Simulation summary

A suspended 0.58 nm diameter [100]-oriented nanowire of titanium disilicide in Fddd, no. 70 (crystal axes a, b, c in increasing length, each repeating unit containing 9 atoms as Ti3Si6) was studied in DFT-r2SCAN (remark: partly reconstructed from the ideal cut; magnetic here, unlike the bulk, perhaps spuriously), where its mean bond-length relaxation (d_relaxed − d_ideal)/d_ideal from the ideal cut equals -0.9 % and its largest center-to-center distance between atoms across the nanowire equals 5.5 Å.
Within DFT-r2SCAN, a free-standing 1.52 nm diameter [100] nanowire of Ta in Im-3m (33 atoms per repeat) is found to have a mean bond-length relaxation (d_relaxed − d_ideal)/d_ideal from the ideal cut of -1.7 % and a largest center-to-center distance between atoms across the nanowire of 14.3 Å.
Within DFT-PBEsol, a suspended 0.98 nm diameter [2-1-10]-oriented nanowire of cobalt in P63/mmc, no. 194 (18 atoms/cell) is found to have a mean bond-length relaxation (d_relaxed − d_ideal)/d_ideal from the ideal cut of -1.4 % and a largest center-to-center distance between atoms across the nanowire of 8.7 Å.
A suspended 0.56 nm diameter [100]-oriented nanowire of nickel monoaluminide in Pm-3m, no. 221 (6 atoms per unit cell, composition Al3Ni3) was studied in DFT-r2SCAN (remark: magnetic here, unlike the bulk, perhaps spuriously), where its mean bond-length relaxation (d_relaxed − d_ideal)/d_ideal from the ideal cut equals -2.1 % and its largest center-to-center distance between atoms across the nanowire equals 4.2 Å.
Within DFT-r2SCAN, a free-standing 0.83 nm diameter [110] nanowire of Nb in Im-3m (14 atoms per repeat) (remark: magnetic here, unlike the bulk, perhaps spuriously) is found to have a mean bond-length relaxation (d_relaxed − d_ideal)/d_ideal from the ideal cut of -3.7 % and a largest center-to-center distance between atoms across the nanowire of 7.7 Å.
A free-standing 0.43 nm diameter [110] nanowire of ZrN in Fm-3m (4 atoms per repeat, as Zr2N2) was studied in DFT-r2SCAN (remark: magnetic here, unlike the bulk, perhaps spuriously), where its mean bond-length relaxation (d_relaxed − d_ideal)/d_ideal from the ideal cut equals -11 % and its largest center-to-center distance between atoms across the nanowire equals 2.5 Å.
A suspended 0.8 nm diameter [110]-oriented nanowire of copper dialuminide in I4/mcm, no. 140 (30 atoms per unit cell, composition Al20Cu10) was studied in DFT-r2SCAN, where its mean bond-length relaxation (d_relaxed − d_ideal)/d_ideal from the ideal cut equals -1.7 % and its largest center-to-center distance between atoms across the nanowire equals 7.1 Å.
Within DFT-r2SCAN, a suspended 0.45 nm diameter [100]-oriented nanowire of titanium aluminide in P4/mmm, no. 123 (indices of the four-atom cell, 4 atoms per repeat, as Al2Ti2) (remark: magnetic here, unlike the bulk, perhaps spuriously) is found to have a mean bond-length relaxation (d_relaxed − d_ideal)/d_ideal from the ideal cut of -4.9 % and a largest center-to-center distance between atoms across the nanowire of 2.6 Å.
A free-standing 0.48 nm diameter [100] nanowire of IrAl in Pm-3m (4 atoms per repeat, as Al2Ir2) was studied in DFT-r2SCAN (remark: magnetic here, unlike the bulk, perhaps spuriously), where its mean bond-length relaxation (d_relaxed − d_ideal)/d_ideal from the ideal cut equals -4.0 % and its largest center-to-center distance between atoms across the nanowire equals 2.9 Å.
A suspended 0.6 nm diameter [100]-oriented nanowire of cobalt disilicide in Fm-3m, no. 225 (12 atoms per unit cell, composition Co4Si8) was studied in DFT-r2SCAN (remark: partly reconstructed from the ideal cut; magnetic here, unlike the bulk, perhaps spuriously), where its mean bond-length relaxation (d_relaxed − d_ideal)/d_ideal from the ideal cut equals -0.4 % and its largest center-to-center distance between atoms across the nanowire equals 5.0 Å.
A suspended 0.48 nm diameter [2-1-10]-oriented nanowire of niobium disilicide in P6222, no. 180 (6 atoms per unit cell, composition Nb2Si4) was studied in DFT-r2SCAN (remark: partly reconstructed from the ideal cut), where its mean bond-length relaxation (d_relaxed − d_ideal)/d_ideal from the ideal cut equals -2.5 % and its largest center-to-center distance between atoms across the nanowire equals 3.2 Å.
Within DFT-r2SCAN, a suspended 0.57 nm diameter [100]-oriented nanowire of dimolybdenum nitride in I41/amd, no. 141 (9 atoms per unit cell, composition Mo6N3) (remark: partly reconstructed from the ideal cut; magnetic here, unlike the bulk, perhaps spuriously) is found to have a mean bond-length relaxation (d_relaxed − d_ideal)/d_ideal from the ideal cut of 2.9 % and a largest center-to-center distance between atoms across the nanowire of 4.4 Å.
Within DFT-r2SCAN, a free-standing 0.47 nm diameter [110] nanowire of MoSi2 in I4/mmm (6 atoms per repeat, as Mo2Si4) (remark: partly reconstructed from the ideal cut; magnetic here, unlike the bulk, perhaps spuriously) is found to have a mean bond-length relaxation (d_relaxed − d_ideal)/d_ideal from the ideal cut of -0.8 % and a largest center-to-center distance between atoms across the nanowire of 3.2 Å.
Within DFT-PBEsol, a suspended 0.66 nm diameter [110]-oriented nanowire of cobalt aluminide in Pm-3m, no. 221 (12 atoms per unit cell, composition Al6Co6) is found to have a mean bond-length relaxation (d_relaxed − d_ideal)/d_ideal from the ideal cut of -1.9 % and a largest center-to-center distance between atoms across the nanowire of 5.6 Å.
A free-standing 0.47 nm diameter [001] nanowire of RhSi in Pnma (8 atoms per repeat, as Rh4Si4) was studied in DFT-r2SCAN (remark: partly reconstructed from the ideal cut), where its mean bond-length relaxation (d_relaxed − d_ideal)/d_ideal from the ideal cut equals -5.4 % and its largest center-to-center distance between atoms across the nanowire equals 3.4 Å.
Within DFT-r2SCAN, a suspended 0.65 nm diameter [100]-oriented nanowire of scandium trialuminide in Pm-3m, no. 221 (8 atoms per unit cell, composition Al6Sc2) is found to have a mean bond-length relaxation (d_relaxed − d_ideal)/d_ideal from the ideal cut of -2.3 % and a largest center-to-center distance between atoms across the nanowire of 5.3 Å.